DFT results

DFT-r2SCAN gives the Al3Ga5GeO14(010) surface (space group #8) a surface energy σ of 1.86 J/m2.